DFT results

We ran r2SCAN+rVV10 on rescaled PBEsol geometries on the solute W on the (111) surface of Ir in Fm-3m (unreconstructed, with the B step (close-packed, with a triangular microfacet), on the vicinal (332) surface with terraces 12.5 Å wide, one W per 8.1 Å of step, relative to W in place of a top-layer Ir atom in the terrace's middle) (remark: not checked against measurements) and found that its site energy (in place of a step-edge Ir atom) is 0.07 eV, its site energy (in place of a top-layer Ir atom at the step's foot) is -0.46 eV, its site energy (attached to the step as an adatom, with the extra Ir atom at the bulk's energy) is 1.17 eV and its site energy (as an adatom on the terrace, with the extra Ir atom at the bulk's energy) is 2.25 eV.

When silver as a solute on the (110) face of W in Im-3m (referenced to substitutional Ag on a mid-terrace W site in the topmost layer, unreconstructed stepped (5 4 -1) with 11.6 Å terraces and step edges parallel to [1-11], one Ag every 8.2 Å along the step direction) is calculated with GGA-PBEsol (remark: not checked against measurements), the site energy (in place of a step-edge W atom) is -0.50 eV, the site energy (in place of a top-layer W atom at the step's foot) is 0.88 eV, the site energy (attached to the step as an adatom, with the extra W atom at the bulk's energy) is -0.86 eV and the site energy (as an adatom on the terrace, with the extra W atom at the bulk's energy) is -0.43 eV.

When S substituting for Se at the I2 intrinsic stacking fault on (0001) in CdSe in P6$_3$mc (charge q = 0, vs. the same site in the bulk crystal) is calculated with HSE06 on r2SCAN geometries (VASP) (remark: not checked against measurements), the site energy (0.4 Å from the fault's middle towards the anion face, in cubic stacking) is 0.007 eV, the site energy (3.1 Å from the fault's middle towards the cation face, in cubic stacking) is 0.006 eV and the site energy (4.0 Å from the fault's middle towards the anion face, in hexagonal stacking) is 0.002 eV.

We ran HSE06 on r2SCAN geometries (VASP) on Cu interstitial at the (111) intrinsic stacking fault in AlSb in F-43m (charge q = +1, vs. its ground-state bulk site on the polar fault's lower-energy side) (remark: not checked against measurements; uncertain by about 0.005 eV from the potential step across the fault) and found that its site energy (0.0 Å from the fault's middle, beside 3 Al and 3 Sb) is -0.053 eV.

When an Al vacancy at the coherent (111) twin boundary in Al$_3$Sc in Pm-3m (twinned by reflection, its bulk site taken as zero) is calculated with RPBE on rescaled r2SCAN geometries (VASP) (remark: not checked against measurements), the site energy (0.0 Å from the fault's middle, beside 8 Al and 4 Sc) is -0.123 eV and the site energy (2.3 Å from the fault's middle, beside 8 Al and 4 Sc) is 0.037 eV.

We ran PBEsol on rescaled r2SCAN geometries (VASP) on S_Ru at the ISF on the (111) plane in Ru in Fm-3m (with respect to the same site in the bulk) (remark: not checked against measurements; the reference site may not be converged; a lower structure may be missing) and found that its site energy (1.1 Å from the fault's middle, in hexagonal stacking) is 0.445 eV, its site energy (3.2 Å from the fault's middle, in cubic stacking) is 0.144 eV and its site energy (5.4 Å from the fault's middle, in cubic stacking) is -0.025 eV.

We ran HSE06 on r2SCAN geometries (VASP) on Te_C at the ISF on the (111) plane in C in Fd-3m (charge q = 0, vs. the same site in the bulk crystal) (remark: not checked against measurements; a lower structure may be missing) and found that its site energy (0.3 Å from the fault's middle, in hexagonal stacking) is -1.113 eV and its site energy (1.8 Å from the fault's middle, in hexagonal stacking) is -0.390 eV.

When O on Si's site at the double Shockley stacking fault (6,2) on (0001) in SiC in P63mc (4H polytype, Zhdanov numbers counted towards the Si face, charge 0, relative to its hexagonal site in the bulk) is calculated with PBEsol on rescaled r2SCAN geometries (VASP) (remark: not checked against measurements), the site energy (0.9 Å from the fault's middle towards the anion face, in cubic stacking) is -0.001 eV and the site energy (1.6 Å from the fault's middle towards the cation face, in cubic stacking) is -0.002 eV.

When Be_Au at the ISF on the (111) plane in Au in Fm-3m (with respect to the same site in the bulk) is calculated with r2SCAN (VASP) (remark: not checked against measurements; a lower structure may be missing), the site energy (1.2 Å from the fault's middle, in hexagonal stacking) is 0.003 eV, the site energy (3.6 Å from the fault's middle, in cubic stacking) is -0.009 eV, the site energy (6.0 Å from the fault's middle, in cubic stacking) is 0.004 eV and the site energy (10.7 Å from the fault's middle, in cubic stacking) is 0.002 eV.

We ran HSE06 on r2SCAN geometries (VASP) on interstitial H at the coherent twin boundary on (111) in InP in F-43m (a rotation twin, charge +1, relative to its lowest site in the bulk on the polar fault's lower-energy side) (remark: not checked against measurements; a relaxation didn't converge; uncertain by about 0.005 eV from the potential step across the fault) and found that its site energy (0.2 Å from the fault's middle towards the cation face, beside 1 P) is -0.008 eV and its site energy (3.6 Å from the fault's middle towards the cation face, beside 1 P) is -0.039 eV.

We ran r2SCAN (VASP) on interstitial lithium at a coherent (111) twin boundary in GaP in F-43m (rotation-related twin domains, q = +1, E − E$_{bulk}$, with E$_{bulk}$ at its most stable bulk site on the polar boundary's lower-energy side) (remark: not checked against measurements; a relaxation didn't converge; uncertain by about 0.005 eV from the potential step across the fault) and found that its site energy (6.7 Å from the fault's middle towards the anion face, beside 4 Ga and 6 P) is 0.233 eV, its site energy (9.1 Å from the fault's middle towards the anion face, beside 4 P) is 0.000 eV and its site energy (9.1 Å from the fault's middle towards the cation face, beside 4 Ga and 6 P) is 0.236 eV.

We ran PBEsol on rescaled r2SCAN geometries (VASP) on C_Al at the ISF on the (111) plane in AlN in F-43m (charge state +1, relative to its bulk site on the lower-energy side of the polar fault) (remark: not checked against measurements; uncertain by about 0.02 eV from the potential step across the fault) and found that its site energy (0.3 Å from the fault's middle towards the cation face, in hexagonal stacking) is 0.153 eV, its site energy (2.2 Å from the fault's middle towards the anion face, in hexagonal stacking) is 0.384 eV and its site energy (2.8 Å from the fault's middle towards the cation face, in cubic stacking) is 0.015 eV.